Computed values

Crystal, Space group, System, Functional, Remark, Average Fermi velocity [×10⁵ m/s]
orthorhombic B6 C3 Nb7, Cmmm, "crystal structure from r2SCAN, cell edges a, c, b in order of increasing length", LAK, -, 5.38
C16 Zr2Ni, I4/mcm, r2SCAN structure, hybrid DFT (HSE06), -, 3.50
NiAs-type CuSn, P6_3/mmc, cell and coordinates from the r²SCAN meta-GGA, r²SCAN+SOC, -, 12.6
tetragonal Cd2 Ge2 Sr1, I4/mmm, cell and coordinates from the r²SCAN meta-GGA, DFT (r2SCAN), -, 6.44
orthorhombic Ba1 In1, Cmcm, r2SCAN-optimized geometry with lattice parameters c < a < b, hybrid DFT (HSE06), -, 5.57
pyrite copper ditelluride, -, cell and coordinates from the r²SCAN meta-GGA, DFT (PBEsol), -, 4.50
hexagonal Al1 Hf1 Pt1, P-62m, cell and coordinates from the r²SCAN meta-GGA, r²SCAN+SOC, -, 3.61
orthorhombic lanthanum ditelluride, Pma2, "r²SCAN geometry, b < a < c setting", LAK, "without dispersion, so weakly bound layers or chains may lie too far apart; its Fermi surface is small, so slight doping could change this greatly", 3.84
monoclinic Ba1 Bi2 Pd2, P2_1/m, "r²SCAN geometry, b < a < c setting", LAK, "without dispersion, so weakly bound layers or chains may lie too far apart", 5.93
hexagonal In1 La1 Rh1, P-62m, cell and coordinates from the r²SCAN meta-GGA, hybrid DFT (HSE06), -, 4.52
B32 LiIn, -, cell and coordinates from the r²SCAN meta-GGA, DFT (r2SCAN), the lattice has imaginary phonons at 295 K in one or more functionals, 7.65
fcc lanthanum, -, cell and coordinates from the r²SCAN meta-GGA, LAK, the structure isn't fully relaxed; the lattice has imaginary phonons at 295 K in one or more functionals, 4.90